Simulation summary

When TiWP2(10-10) surface in P-3m1 (11.0 Å film) is calculated with optB86b-vdW (remark: doubtful: it includes the strain energy of another functional's geometry), the surface energy per unit area is 1.93 J/m2.
We ran HSE06 on the (110) surface of ZrRhZnIn in F-43m (9.1 Å film) (remark: doubtful: it includes the strain energy of another functional's geometry) and found that its surface energy per unit area is 1.52 J/m2.
When SrLa2(10-11) surface in P-3m1 (15.5 Å film) is calculated with vdW-DF-C09, the surface energy per unit area is 0.96 J/m2.
We ran MACE-MPA-0 (machine-learned potential) on the (100) surface of Hf2TiNbN4 in I-4m2 (4.4 Å film) and found that its surface energy per unit area is 1.35 J/m2.
When CdGeO3(001) surface in C2/c (10.5 Å film) is calculated with LDA (remark: doubtful: it includes the strain energy of another functional's geometry), the surface energy per unit area is 1.05 J/m2.
When the (100) surface of NbW2 in Cmmm (9.6 Å film) is calculated with MS-PBEl (remark: doubtful: it includes the strain energy of another functional's geometry), the surface energy per unit area is 3.79 J/m2.
We ran HSE06 on Cd5HgO6(010) surface in C2/m (5.0 Å film) (remark: doubtful: it includes the strain energy of another functional's geometry) and found that its surface energy per unit area is 1.48 J/m2.
When SrCo2N2(100) surface in I4/mcm (9.0 Å film) is calculated with PBEsol, the surface energy per unit area is 2.22 J/m2.